Calculated properties

| Compound | Space group | System | Theory | Remark | Result |
|---|---|---|---|---|---|
| polar-oriented Al0.25Ga0.75N with Si3N4 overlayers | - | Si atom (bonded to 3 N at 1.76 to 1.86 Å and 1 Si at 2.48 Å; 1.8 Å from the defect's centre; 4.7 Å into the amorphous Si3N4 from the interface at the metal face (0001) of Al0.25Ga0.75N) at an N vacancy (charge -1; 5.3 Å into the amorphous Si3N4 from the interface at the N face (000-1) of Al0.25Ga0.75N) in a stack | HSE06 ΔSCF | atoms' shifts narrowly missed their lab check; one small model of the interface; the frozen core made Si's shifts 12% too large in test molecules | core-level Si 2p binding-energy shift (relative to the mean line inside the amorphous Si3N4 without the defect) -1.89 eV |
| monoclinic HfO2(001) film on an amorphous SiO2 substrate | - | Si atom (bonded to 4 O at 1.59 to 1.71 Å; 2.3 Å from the defect's centre; 1.5 Å into the amorphous SiO2 from the interface) at interstitial H (charge +1; 3.3 Å into the amorphous SiO2 from the interface) in a stack | HSE06 ΔSCF | atoms' shifts narrowly missed their lab check; one small model of the interface; the frozen core made Si's shifts 12% too large in test molecules | core-level Si 2p binding-energy shift (relative to the mean line inside the amorphous SiO2 without the defect) 0.92 eV |
| Al2O3/Si(001) interface | - | Si atom (bonded to 1 O at 1.63 Å and 3 Si at 2.35 to 2.43 Å; 3.5 Å from the defect's centre; 0.7 Å into the Si from the interface) at an O vacancy with added 2 H (charge +2; 1.0 Å into the amorphous Al2O3 from the interface) in a stack | HSE06 ΔSCF | atoms' shifts narrowly missed their lab check; one small model of the interface; includes a wider rearrangement of the stack; the passivant doesn't stay bonded at the defect; the frozen core made Si's shifts 12% too large in test molecules | core-level Si 2p binding-energy shift (relative to the mean line inside the Si without the defect) 0.88 eV |
| nitrided SiO2 on the polar faces of 4H-SiC | - | Si atom (bonded to 4 C at 1.86 to 1.95 Å; 2.5 Å from the defect's centre; 0.7 Å into the 4H-SiC from the interface at the Si face (0001) of 4H-SiC) at interstitial H (charge 0; spin moment 1 μB; 1.1 Å into the amorphous SiO2 from the interface at the Si face (0001) of 4H-SiC) in a stack | PBEsol ΔSCF on HSE06 geometries | atoms' shifts narrowly missed their lab check; one small model of the interface; the mean of any spin-split line; the frozen core made Si's shifts 12% too large in test molecules | core-level Si 2p binding-energy shift (relative to the same atom without the defect) -0.07 eV |
| HfO2/Si(001) interface | - | Si atom (bonded to 1 H at 1.51 Å, 1 O at 1.67 Å and 2 Si at 2.34 to 2.37 Å; bonded to the added H; 0.5 Å into the Si from the interface) at an O vacancy with added 2 H (charge 0; at the interface) in a stack | r2SCAN ΔSCF on HSE06 geometries | atoms' shifts narrowly missed their lab check; one small model of the interface; the frozen core made Si's shifts 12% too large in test molecules | core-level Si 2p binding-energy shift (relative to the mean line inside the Si without the defect) 1.24 eV |
| orthorhombic Hf0.5Zr0.5O2(100) on amorphous SiO2 | - | Si atom (bonded to 3 O at 1.61 to 1.62 Å and 1 Si at 2.33 Å; 1.2 Å from the defect's centre; 5.7 Å into the amorphous SiO2 from the interface) at an O vacancy (charge 0; 5.8 Å into the amorphous SiO2 from the interface) in a stack | PBEsol ΔSCF on HSE06 geometries | atoms' shifts narrowly missed their lab check; one small model of the interface; the alloy is an ordered stand-in; the frozen core made Si's shifts 12% too large in test molecules | core-level Si 2p binding-energy shift (relative to the mean line inside the amorphous SiO2 without the defect) -0.76 eV; initial-state part of the Si 2p shift (relative to the mean line inside the amorphous SiO2 without the defect) -0.39 eV; final-state (screening) part of the Si 2p shift (relative to the mean line inside the amorphous SiO2 without the defect) -0.37 eV |
| HfO2/SiO2 on Si(110) | - | Si atom (bonded to 4 O at 1.58 to 1.68 Å; 2.8 Å from the defect's centre; 1.5 Å into the amorphous SiO2 from the SiO2/HfO2 interface nearest the channel's upper face) at an O vacancy (charge +2; 0.6 Å into the amorphous SiO2 from the SiO2/HfO2 interface nearest the channel's upper face) in a stack | HSE06 ΔSCF | atoms' shifts narrowly missed their lab check; one small model of the interface; includes a wider rearrangement of the stack; the frozen core made Si's shifts 12% too large in test molecules | core-level Si 2p binding-energy shift (relative to the same atom without the defect) 1.16 eV |
| SiO2-capped Si0.75Ge0.25(001) pseudomorphically strained to silicon | - | Si atom (bonded to 1 H at 1.56 Å and 3 Si at 2.33 to 2.34 Å; bonded to the added H; 7.7 Å into the Si0.75Ge0.25 from the interface) at interstitial H (charge +1; 6.8 Å into the Si0.75Ge0.25 from the interface) in a stack | HSE06 ΔSCF | atoms' shifts narrowly missed their lab check; one small model of the interface; the alloy is an ordered stand-in; the frozen core made Si's shifts 12% too large in test molecules | core-level Si 2p binding-energy shift (relative to the mean line inside the Si0.75Ge0.25 without the defect) 0.93 eV |
| tetragonal germania | - | As–Si defect pair (As_Ge–Si_Ge), charge -1, atom: Si with 6 O at 1.74 to 1.87 Å, part of the defect | PBEsol ΔSCF on r2SCAN geometries | such values missed their lab check; the frozen core may make Si's shifts 10 to 20% too large | core-level Si 2p binding-energy shift (relative to Si on Ge's site at charge 0) -0.55 eV |
| SiO2/Si(110) interface | - | Si atom (bonded to 2 O at 1.61 to 1.62 Å and 2 Si at 2.31 to 2.35 Å; bonded to the added O; 0.9 Å into the Si from the interface) at interstitial O (charge 0; 0.3 Å into the Si from the interface) in a stack | HSE06 ΔSCF | atoms' shifts narrowly missed their lab check; one small model of the interface; the frozen core made Si's shifts 12% too large in test molecules | core-level Si 2p binding-energy shift (relative to the same atom without the defect) 0.56 eV |
| HfO2/SiO2 on Si0.75Ge0.25(001) pseudomorphically strained to Si | - | Si atom (bonded to 1 H at 1.46 Å and 3 O at 1.63 Å; bonded to the added H; 2.1 Å into the amorphous SiO2 from the Si0.75Ge0.25/SiO2 interface at the channel's lower face) at interstitial H (charge -1; 2.0 Å into the amorphous SiO2 from the Si0.75Ge0.25/SiO2 interface at the channel's lower face) in a stack | PBEsol ΔSCF on HSE06 geometries | atoms' shifts narrowly missed their lab check; one small model of the interface; the alloy is an ordered stand-in; atoms move off their sites; the frozen core made Si's shifts 12% too large in test molecules | core-level Si 2p binding-energy shift (relative to the same atom without the defect) -1.33 eV; initial-state part of the Si 2p shift (relative to the same atom without the defect) -1.37 eV; final-state (screening) part of the Si 2p shift (relative to the same atom without the defect) 0.04 eV |
| 4H-SiC | P63mc | Al on Si's site next to interstitial C, 4H polytype, charge +3, on the Si site with 4 C at 1.88 to 1.89 Å, atom: Si with 3 C at 1.81 to 1.86 Å, 2.7 Å from the defect | PBEsol ΔSCF on r2SCAN geometries | such values missed their lab check; the frozen core may make Si's shifts 10 to 20% too large | core-level Si 2p binding-energy shift (relative to the same site in the perfect crystal) 1.89 eV; core-level Si 2p binding-energy shift (relative to the mean over Si's sites in the perfect crystal) 1.91 eV |